Q: What does r2SCAN+rVV10 give for In6AlAs7 in I-4m2, tetragonal?
A: The harmonic mean of the directional hole effective masses is 0.073 m_e.

Task: estimate the DFT-PBE result for Cu6InSn in P4/mmm, tetragonal (biaxial ε∥ = -0.5%, (001) plane).
Answer: a 3.850 angstrom, lattice parameter c 7.807 angstrom, ρ 8.823 g/cm^3, mean nearest-neighbour (NN) spacing 2.722 angstrom, shortest Sn–neighbor distance in the first coordination shell 2.722 angstrom and maximum distance from Sn to its first-shell neighbors 2.738 angstrom

As measured, Sn (phase not stated) has a Debye temperature of 195 K (calorimetric, low temperature).
Q: What does DFT-r2SCAN give for bct Sn in I4/mmm, tetragonal?
A: The Debye temperature (elastic) is 137.6 K.

Q: What does MACE-MPA-0 (machine-learned potential) give for Ba2ZrSnS6 in P4/mmm, tetragonal?
A: The compression modulus is 56 GPa.

Q: What does MACE-MPA-0 (machine-learned potential) give for Zn2InGa3O8 in R-3m?
A: The compression modulus is 159 GPa.

Q: What does DFT-PBE give for Mg2PCl in P-4m2, tetragonal?
A: The mean atomic volume is 28.2 A^3/atom.

Task: estimate the WC result for CoPt2Fe in I-4m2, tetragonal.
Answer: density of electronic states g(E) within roughly 0.2 eV on either side of the Fermi level 0.867 states/eV per atom, mean Fermi velocity ⟨vF⟩ 3.061 10⁵ m/s, DOS spin polarization near EF -53.69 % and highest spin moment of any atom 2.975 μB

Task: estimate the DFT-r2SCAN result for NaCuHfN2 in P-4m2, tetragonal.
Answer: mean atomic volume 15.3 A^3/atom

When MoN (phase not stated) is measured, the formation enthalpy is -70 kJ/mol.
Task: estimate the DFT (LDA) result for WC-type MoN (remark: doubtful: it includes the strain energy of another functional's geometry).
Answer: formation energy -0.76 eV atom⁻¹

Task: estimate the GW (G₀W₀@PBE) result for HfPtS4 in P2/m (+1.6% uniaxial strain along [001]) (remark: doubtful: the step to a band edge, which was taken from another method's bands, may not hold here).
Answer: theoretical band gap 1.31 eV

Q: What does DFT-r2SCAN give for AuCu3Sn4 in Pmma, orthorhombic (biaxial ε∥ = +2%, (001) plane)?
A: The density of electronic states g(E) within roughly 0.4 eV on either side of the Fermi level is 0.333 states/eV per atom, the E_strained − E_unstrained is 6.066 meV per atom and the avg. in-plane stress (+ = tension) is 2.546 GPa.

Task: estimate the BLYP result for Ir2GeSi in P21 (remark: doubtful: it includes the strain energy of another functional's geometry).
Answer: formation energy -0.10 eV atom⁻¹

Task: estimate the DFT (LDA) result for a sheet of Bi3SbTe6 (biaxially strained in plane by +3.2%).
Answer: theoretical minimum direct energy gap 0.983 eV

Task: estimate the DFT (LDA) result for ZrGeO4 in P-4m2, tetragonal (under 3 GPa).
Answer: electron band mass 0.26 m_e

Q: What does PET-OMat-S (machine-learned potential) give for TaWTe8 in P422, tetragonal?
A: The formation energy is -0.11 eV atom⁻¹.

Task: estimate the DFT-PBE result for ordered K0.5Li0.5Te0.25Se0.75 in P3m1, trigonal (under 0.5 GPa).
Answer: mean atomic volume 29.0 A^3/atom

Q: What does HSE06@PBE give for Zn4Te3S in P-43m (-1.6% biaxial strain in the (001) plane)?
A: The theoretical band gap is 1.88 eV.

Q: What does DFT-PBEsol give for CaPbHf2O6 in P4/mmm, tetragonal?
A: The elastic tensor component C33 is 371.5 GPa, the elastic tensor component C44 is 50.56 GPa, the Poisson's ratio (Voigt–Reuss–Hill average) is 0.298, the aggregate compressional wave velocity VP is 5.829 km s⁻¹, the transverse wave speed cT in a polycrystalline solid is 3.127 km s⁻¹ and the Debye temperature (elastic) is 435.4 K.

Q: What does DFT-PBE give for KAg2AsO4 in I-42m, tetragonal (uniaxial strain ε = +3% along [110])?
A: The E_strained − E_unstrained is 1.472 meV per atom and the axial stress under uniaxial loading (tensile positive) is 0.964 GPa.

Task: estimate the DFT-PBEsol result for BaPbSr2Hf4O12 in I4/mmm, tetragonal (biaxial ε∥ = +1%, (001) plane) (remark: doubtful).
Answer: harmonic mean of the directional hole effective masses 1.298 m_e

Q: What does DFT-PBE give for SnPb8Si in Cm?
A: The formation energy is 0.25 eV atom⁻¹.

Q: What does DFT-PBEsol give for NiAg2Al5 in Pmm2 (+2.4% biaxial strain in the (001) plane, other dimensions held)?
A: The theoretical band gap is 0.00 eV.

Q: What does GFN1-xTB (tight binding) give for ordered Ge0.3Si0.7 in Imm2, orthorhombic (biaxial ε∥ = +1.6%, (001) plane)?
A: The mean atomic volume is 23.0 A^3/atom.

Q: What does MACE-MPA-0 (machine-learned potential) give for CoAg in R-3m, rhombohedral (uniaxial strain ε = +2.25% along [0001])?
A: The E_strained − E_unstrained is 3.619 meV per atom and the axial stress under uniaxial loading (tensile positive) is 3.477 GPa.